With classical Monte Carlo in a field (on HSE06's couplings and r2SCAN's moments), we obtain for Cr₂CdS₄ thiospinel a peak volumetric MCE entropy change (ΔB = 5 T) of 26 mJ/(cm³ K) and a maximum magnetic entropy change for a field change of 5 T of 6.2 J/(kg K).
With classical Monte Carlo in a field (on HSE06's couplings and r2SCAN+U's moments), we obtain for pyrochlore V₂Lu₂O₇ a peak volumetric MCE entropy change (ΔB = 5 T) of 35.7 mJ/(cm³ K) and a maximum magnetic entropy change for a field change of 5 T of 4.6 J/(kg K).
Calculations on pyrochlore Mn₂Lu₂O₇ with classical Monte Carlo in a field (on HSE06's couplings and r2SCAN+U's moments) yield a peak volumetric MCE entropy change (ΔB = 5 T) of 55.8 mJ/(cm³ K) and a maximum magnetic entropy change for a field change of 5 T of 6.9 J/(kg K).